First-principles data

Within GGA-PBE, gaspéite (NiCO$_{3}$) (FM state) is found to have a total magnetic moment per atom of 0.40 Bohr magnetons per atom.
cubic KCu$_{3}$MnS$_{4}$ (P$\bar{4}$3m) was studied in HSEsol, where its total magnetic moment per atom equals 0.33 Bohr magnetons per atom.
hexagonal ZrFe$_{6}$Ge$_{6}$ (P6/mmm) (FM state) was studied in GGA-PBE, where its total magnetic moment per atom equals 0.86 Bohr magnetons per atom.
Within GGA-PBE, hexagonal Cr$_{3}$Fe$_{3}$Sn$_{2}$ (P$\bar{6}$m2) (+2% strain applied along the [0001] axis) is found to have a total magnetic moment per atom of 0.90 Bohr magnetons per atom.